When K2MgF2Cl2 (space group I4/mmm) is calculated with vdW-DF2, the volume is 24.8 Å³/atom.
When ordered Ga0.75Al0.25P (space group Cm) is calculated with WC, the hole mass (harmonic mean over directions) is 0.272 m_e.